First-principles data

| Compound | Space group | Case | Method | Remark | Theoretical smallest direct gap [eV] |
|---|---|---|---|---|---|
| trigonal gallium aluminum nitride GaAlN2 | P3m1 | - | GW (G0W0 from PBE) | - | 4.138 |
| brownmillerite Sr2In2O5 | Ima2 | -0.8% uniaxial strain along [100] | DFT (PBE) | - | 1.060 |
| trigonal mercury zinc selenide HgZnSe2 | P3m1 | - | LAK | - | 0.596 |
| Cd2SSe | P3m1 | at 1.5 GPa | r2SCAN meta-GGA | - | 1.256 |
| HfZrS2Se2 | Pm | +2.4% uniaxial strain along [010] | DFT-LDA | - | 0.523 |
| Si3H | - | sheet, -2% biaxial strain in its plane | BLYP | - | 1.697 |
| trigonal scandium indium aluminum nitride ScInAlN3 | P3m1 | -0.75% uniaxial strain along [11-20] | DFT (PBEsol) | - | 1.641 |
| rhombohedral Sr3Te2O9 | R-3c | - | HSE06@PBE | - | 4.149 |
| W2Te3S | - | nanosheet | HSE06 hybrid DFT | - | 1.692 |
| rhombohedral scandium bismuth gallium oxide ScBiGa2O6 | R3 | on the lattice of YBiGa2O6 | GW (G0W0 from PBE) | - | 4.222 |
| tetragonal NbO2Br | P4/mmm | - | DFT (PBEsol) | - | 1.451 |
| SnGeSi4 | Imm2 | -2.25% biaxial strain in the (001) plane | HSE06@PBE | doubtful: the step to a band edge, which was taken from another method's bands, may not hold here | 0.998 |